Computed values

ordered Sc₀.₁₂₅Al₀.₈₇₅N (Cm), carbon dopant on an aluminum site (C_Al), chemically ordered alloy, 2a site, 4 N neighbors, mean bond length 1.91 Å by DFT-HSE06 => distance from the C atom to its nearest neighbour, N (charge -3) 1.30 Å, displacement of the C atom from the lattice site (charge -3) 1.50 Å